First-principles data

At the r²SCAN level, Se replacing Ru at the peak of the γ-surface path for a 1/3[-12-10] displacement on (10-10) in Ru (ruthenium) in P6₃/mmc (remark: not checked against measurements) shows a segregation energy (on the site nearest the fault plane, negative if bound) of -1.003 eV.

At the PBEsol on rescaled r2SCAN geometries (VASP) level, Ge_C at a single Shockley stacking fault (1SSF) of type (3,1) on (0001) in SiC (silicon carbide) in P6₃mc (4H, Zhdanov sequence towards the Si face, q = 0) (remark: not checked against measurements) shows a segregation energy (on the site nearest the fault plane, negative if bound, from the bulk's cubic site) of 0.011 eV and a segregation energy (on the lowest site near the fault, negative if bound, from the bulk's cubic site) of -0.008 eV.

According to rev-vdW-DF2, substitutional B at the Co site 0.1 Å below the Co/Si-terminated CoSi(100) surface (remark: this method missed its lab check on pure metals) has a segregation energy (from the like site 4.3 Å deep, negative if this site is favored) of -1.99 eV.

According to BEEF-vdW on rescaled rev-vdW-DF2 geometries, a substitutional Al impurity at a lattice site 1.2 Å beneath the (110) surface of Rh (remark: the same calculation in rev-vdW-DF2 missed its lab check on pure metals; reference state: run without spin, though it may be magnetic) has a segregation energy (from the like site 5.2 Å deep, negative if this site is favored) of -0.18 eV.

According to RPBE on r2SCAN geometries, Ge substituting for Cu at the (111) coherent twin boundary in Cu (copper) in Fm-3m (remark: not checked against measurements) has a segregation energy (on the site nearest the fault plane, negative if bound) of -0.051 eV.

According to HSE06 on r2SCAN geometries, germanium on a gallium site at an I2-type (0001) stacking fault in GaN (gallium nitride) in P6₃mc (charge state +1) (remark: not checked against measurements) has a segregation energy (on the site nearest the fault plane, negative if bound, from the side of the polar fault on which the guest's energy is lower) of 0.098 eV and a segregation energy (on the lowest site near the fault, negative if bound, from the side of the polar fault on which the guest's energy is lower) of -0.005 eV.

At the HSE06 on r2SCAN geometries (VASP) level, H interstitial at the (111) intrinsic stacking fault in Ge (germanium) in Fd-3m (charge state +1) (remark: not checked against measurements) shows a segregation energy (on the lowest site in the fault, negative if bound) of -0.057 eV.

According to rev-vdW-DF2, O occupying a single Si vacancy 0.6 Å below the δ-Ni₂Si(100) surface with Ni termination (axis convention b < a < c) (remark: this method missed its lab check on pure metals) has a segregation energy (from the like site 3.5 Å deep, negative if this site is favored) of -1.74 eV.